First-principles data

We ran r2SCAN meta-GGA on MoSc3C4 [Immm] and found that its DOS(EF) is 0.33 per eV per atom.
We ran r2SCAN meta-GGA on GaRh2Sr [R-3m] and found that its DOS(EF) is 0.50 per eV per atom.
When PdRuCa2N [P4/mmm] is calculated with r2SCAN meta-GGA, the DOS(EF) is 0.41 per eV per atom.
When Bi3AgZr5 [P63/mcm] is calculated with r2SCAN meta-GGA, the DOS(EF) is 0.46 per eV per atom.
When Sn4RhNi [P4/mmm] is calculated with r2SCAN meta-GGA, the DOS(EF) is 0.38 per eV per atom.
When Ga2Ca3Ge2 [Immm] is calculated with r2SCAN meta-GGA, the DOS(EF) is 0.24 per eV per atom.
We ran r2SCAN meta-GGA on CeZn [Pm-3m] and found that its DOS(EF) is 1.50 per eV per atom.
We ran r2SCAN meta-GGA on PdRh2Fe3 [P4/mmm] and found that its DOS(EF) is 0.65 per eV per atom.
When In3Zr5S [P63/mcm] is calculated with r2SCAN meta-GGA, the DOS(EF) is 0.57 per eV per atom.
We ran r²SCAN+rVV10 on PuFeRbS3 [P21/m] and found that its DOS(EF) is 0.12 per eV per atom.
When GaIn2Au4Ba [R-3m] is calculated with r2SCAN meta-GGA, the DOS(EF) is 0.32 per eV per atom.
When Pt9Mg2Y [P4/mmm] is calculated with r2SCAN meta-GGA, the DOS(EF) is 0.80 per eV per atom.